Calculated properties

Within r2SCAN, the (111) face of PbTe (lead telluride) in Fm-3m (slab: 18.9 Å, cut: stepped, 2D cell: 4.62 Å × 8.00 Å) (remark: may depend on the slab's thickness; may be a surface state) is found to have an ionization potential (IP) of the highest occupied state of 4.30 eV.